Compound	Symmetry	Theory	Result
Ni8Al2Sn	C2/m	DFT-r2SCAN	mean Bader charge (Ni) -0.55 e; mean Bader charge (Al) 1.96 e; mean Bader charge (Sn) 0.51 e
cubic Cu1 Rh1 Y1 Zr1	F-43m	DFT-r2SCAN	nearest neighbours (Y–Cu) 2.90 Å; nearest neighbours (Y–Rh) 2.90 Å; nearest neighbours (Zr–Rh) 2.90 Å
orthorhombic Al2 La2 Pd3	Cmcm	DFT-r2SCAN	interband ε2 (0.5 eV) 70; interband ε2 (0.75 eV) 39; interband ε2 (1 eV) 31; interband ε2 (1.25 eV) 26; interband ε2 (1.5 eV) 21; interband ε2 (2 eV) 15
tetragonal Ba1 Fe2 Se4	I4/m	DFT-r2SCAN	distance to the next valence band of its spin 0.23 eV
triclinic C8H19N2O2PS2	P-1	r2SCAN+rVV10	nearest neighbours (P–S) 1.92 Å
MoPt2-type CrNi2	Immm	DFT-r2SCAN	elastic constant (C44) 155 GPa; elastic constant (C55) 58.2 GPa; elastic constant (C66) 152 GPa
orthorhombic Dy3 Ga1 S6	Cmc21	DFT-r2SCAN	distance to the next valence band 0.02 eV
MoPt	Pmma	DFT-r2SCAN	unscreened plasma energy of free electrons 5.22 eV; least unscreened plasma energy over polarisations 3.62 eV; lowest plasmon 12.81 eV; sunlight absorbed by an opaque piece 38 %; daylight through a 10 nm film 13 %; width of hyperbolic range 0.00 eV
tetragonal Ga2 Ni9 Sn1	P4/mmm	DFT-r2SCAN	width of hyperbolic range 0.00 eV; mean interband ε2 from 800 to 2500 nm 62
orthorhombic Ba2 Bi1 Sb1 Zn1	Cmc21	r2SCAN+rVV10	quadrupole coupling size (Bi) 413 MHz; highest NQR line (Bi) 65.5 MHz; field gradient Vzz (Sb) -22.5 ×10²¹ V/m²; field gradient's asymmetry (Sb) 0.97; quadrupole coupling size (Sb) 296 MHz; highest NQR line (Sb) 78.7 MHz
monoclinic As1 Ba2 In2 Sn2	C2/m	DFT-r2SCAN	band centre from the Fermi level (filled shells, Sn 5s) -6.80 eV; electrons per atom (filled shells, Sn 5p) 3.0; band centre from the Fermi level (filled shells, Sn 5p) -1.94 eV; electrons per atom (filled shells, As 4s) 1.6; band centre from the Fermi level (filled shells, As 4s) -10.22 eV; electrons per atom (filled shells, As 4p) 4.4
tetragonal Pd4 Sb4 Ti3	I-42m	DFT-r2SCAN	bulk over shear modulus 2.91; longitudinal sound speed 4.75 km/s; transverse sound speed 2.31 km/s; mean sound speed 2.59 km/s; Debye temperature 279 K; minimum lattice thermal conductivity 0.68 W/(m K)